Calculated properties

amorphous InGaZnO4 (cooled at 270 K/ps), O atom (bonded to 3 In and 1 Ga; 2.97 Å from the defect) at interstitial H (charge -1; as a hydroxyl; nearest metals Ga at 2.5 Å, Ga at 2.6 Å, Zn at 2.6 Å, In at 2.7 Å and Ga at 2.8 Å) by r2SCAN (remark: not checked against measurements; a learned potential made the glass; it may ionize in a larger cell; metals trap two of the electrons, and in HSE06 such forms are almost never as stable as charge +1; includes a lasting rearrangement of the glass; without the cell's charged background, about 0.2 eV higher per unit of positive charge; with the core hole its sign may differ) => initial-state oxygen 1s core-electron binding energy minus its mean value in the film without defects 0.36 eV, initial-state contribution to the O 1s binding energy shift, referenced to the same atom with no defect present 0.01 eV